Computed values

zinc-blende SiC, Cl replacing C (Cl(C)), 3C polytype, charge +2, spin 1/2, about Td symmetry, nucleus: C with 4 Si at 1.82 to 1.92 Å, 1.82 Å from the atom with the most spin, mean of 12 alike by r2SCAN on HSE06 geometries (remark: the cell is far too small for this state; in a test radical the isotropic part was over 25% off the all-electron value) => isotropic HFCC for ¹³C 3.23 MHz, ¹³C anisotropic hyperfine parameter b (A∥ = a + 2b) -0.27 MHz